DFT results

formula & symmetry & case & functional & remark & result \\
\hline
SrMo4Re2Se8 & P-1 & - & HSE06 & - & theoretical least direct gap 1.88 eV; theoretical band gap with spin-orbit coupling 1.67 eV \\
VMo & Pm-3m & (310) surface & PBEsol & - & work function 3.96 eV \\
Sc$_{6}$Cu$_{16}$Si$_{7}$ & Fm$\bar{3}$m & - & LDA & - & density 6.54 g/cm³; energy above competing phases 5 meV/atom; states at Fermi level 0.36 per eV per atom \\
GaSnF7 & Imma & - & r²SCAN & - & density 4.00 g/cm³; energy above competing phases 18 meV/atom; cohesive energy 4.09 eV/atom \\
Co$_{15}$RuAl$_{15}$B & Pc & - & r²SCAN & - & density 6.47 g/cm³; cohesive energy 4.77 eV/atom; states at Fermi level 0.158 per eV per atom \\
BaAl$_{2}$Te$_{4}$ & Cccm & (011) surface plane & r2SCAN+rVV10 & - & ionization energy 5.77 eV \\
ThPt$_{3}$ & R$\bar{3}$m & - & r²SCAN & with most of the surface rearranged & elongation of the equilibrium shape 1; flatness of the equilibrium shape 1.01; share of the equilibrium shape on its main form of face 23 %; mean surface energy of the equilibrium shape 1.54 J/m²; formation energy of a 5 nm particle -0.813 eV per atom; sphericity of the equilibrium shape 0.98 \\
Zr$_{3}$Ta$_{2}$Si$_{3}$C & P6$_{3}$/mcm & - & r²SCAN & - & formation energy -0.90 eV/atom \\
In$_{19}$As$_{14}$Te$_{7}$ & P31m & - & r2SCAN+rVV10 & - & volume 30.6 Å³/atom \\
Hf$_{8}$HgGa$_{2}$C$_{4}$Bi$_{4}$ & Pmm2 & - & r2SCAN+rVV10 & - & net magnetic moment 0.00 μB/atom \\
KNi$_{2}$TiO$_{3}$(AsO$_{4}$) & R$\bar{3}$ & - & r2SCAN+U+rVV10 & - & volume 12.7 Å³/atom \\
Sc$_{18}$GeTe$_{28}$ & R3 & - & r2SCAN+rVV10 & - & net magnetic moment 0.00 μB/atom \\
Yb$_{3}$Ga$_{2}$Si$_{3}$O$_{12}$ & Ia$\bar{3}$d & - & r²SCAN & - & density 7.08 g/cm³; energy above competing phases 68 meV/atom; cohesive energy 5.91 eV/atom; states at Fermi level 0.29 per eV per atom \\
Ni$_{7}$RhAs$_{7}$Se$_{8}$S & P1 & - & r²SCAN & - & shear modulus 60 GPa; Young's modulus 150 GPa \\
Cr8PaSn7GeAs7O48 & Cmm2 & - & r2SCAN+U & - & bulk modulus 219 GPa \\
Ho$_{2}$MgGeO$_{6}$ & Pmc2$_{1}$ & - & HSE06 & - & density 7.04 g/cm³; energy above competing phases 51 meV/atom \\
C14 HfAl2 & P63/mmc & (10-10) surface & r²SCAN & - & surface energy 1.85 J/m2 \\
K$_{11}$La$_{13}$N$_{2}$S$_{23}$ & Pm & - & r²SCAN & - & formation energy -2.12 eV/atom \\
La3SbP2 & Immm & - & r2SCAN+rVV10 & - & formation energy -1.67 eV/atom \\
Zr2Hg3 & I4/mmm & - & PBEsol & - & formation energy -0.26 eV/atom \\
Ag$_{10}$AuTc(PO$_{4}$)$_{4}$ & I$\bar{4}$ & - & r²SCAN & the magnetic order is undecided & largest atomic moment 2.17 μB; magnetisation 0.10 T; lead of parallel spins over the best other order -1 meV per magnetic atom \\
Cu$_{16}$Cd$_{7}$PtSi$_{8}$Te$_{8}$S$_{24}$ & Cm & - & r2SCANh & - & volume 20.9 Å³/atom \\
neodymium tantalate & P2$_{1}$/c & - & r²SCAN & - & density 8.13 g/cm³; energy above competing phases 14 meV/atom \\
Sc4Mo12N21 & P-62m & - & r²SCAN & - & formation energy -0.94 eV/atom \\